First-principles data

| Crystal | Space group | Case | Method | Remark | Top optical phonon [cm⁻¹] |
|---|---|---|---|---|---|
| AgCd<sub>5</sub> | I4/mcm | - | PBEsol | without LO-TO splitting | 202 |
| LiPbRhZr | F-43m | - | optB88-vdW | without LO-TO splitting | 350 |
| F<sub>2</sub>GaH<sub>4</sub>Sc | I4/mmm | - | PBEsol | without LO-TO splitting | 1953 |
| C<sub>12</sub>H<sub>16</sub>Cl<sub>4</sub>N<sub>2</sub>O<sub>6</sub>Pt | P-1 | at 4 GPa | r2SCAN+D3(BJ) | without LO-TO splitting | 3672 |
| C<sub>46</sub>H<sub>26</sub>Br<sub>6</sub>N<sub>8</sub>O<sub>12</sub> | P-1 | at 1.5 GPa | r2SCAN+D3(BJ) | without LO-TO splitting | 3364 |
| In<sub>4</sub>NP<sub>2</sub>Sb | Pmm2 | - | PET-OMat-S (machine-learned potential) | without LO-TO splitting | 452 |
| La3Pt2AuIn3 | P-62m | - | SevenNet-l3i5 (machine-learned potential) | without LO-TO splitting | 138 |
| AsBi<sub>3</sub>Ga<sub>4</sub> | P-43m | - | PET-MAD-S 1.6 (machine-learned potential) | without LO-TO splitting | 214 |